Si2H6 adsorbed on bare NiAl(110) (coverage 1.08 per nm², intact) was studied in rev-vdW-DF2 (remark: partly dissociated, with a bond stretched by over 18%), where its minimum Si-Ni distance between adsorbate Si and surface Ni equals 2.30 Å.
SiI on (010)-oriented NiSi with a mixed Ni/Si terminating layer (crystal axes chosen so that b < a < c) was studied in rev-vdW-DF2, where its nearest surface Ni distance from adsorbate Si equals 2.29 Å, its nearest-neighbor distance from adsorbate Si to surface Si equals 2.41 Å and its r(Si–I) within the adsorbate equals 2.48 Å.
Within rev-vdW-DF2, Si2H6 on δ-Ni2Si(100), Ni-terminated, in the b < a < c axis setting is found to have a nearest surface Ni distance from adsorbate Si of 2.29 Å, a nearest surface Ni distance from adsorbate H of 1.56 Å, a d_max(Si-H) within the adsorbate of 1.77 Å and a Si–Si bond distance in the adsorbate of 2.37 Å.
dimethylaminosilane (DMAS) adsorbed on a bare Ni(111) slab (coverage 1.20 per nm², reacted: split into SiC2H8N (on Ni) and H (on Ni), 1 Si-H bond opened) was studied in vdW-DF2, where its minimum Si-Ni distance between adsorbate Si and surface Ni equals 2.25 Å.